r2SCAN run on aluminum monosulfide, free-standing 2D crystal, using the AlSe cell parameters finished: mean nearest-neighbour distance = 2.336 Å, thickness d from the bottommost to the topmost atom = 2.793 Å, average distance from the S site to its 3 nearest neighbors = 2.339 Å
PBE run on Ta2Nb2C2TeS (space group Pmm2), +3% uniaxial strain along [010], other dimensions held finished: mean nearest-neighbour distance = 2.406 Å, shortest center-to-vertex distance in the C coordination polyhedron = 2.246 Å, largest C–ligand distance in the first coordination shell = 2.407 Å